First-principles data

crystal; symmetry; case; method; result
ZnTiF6; Fm-3m; biaxially strained by -3% in the (001) plane; HSE06; calculated lowest direct bandgap 6.466 eV
ScAlN2; R-3m; at 2.5 GPa; PBE0; volume per atom 10 Å³/atom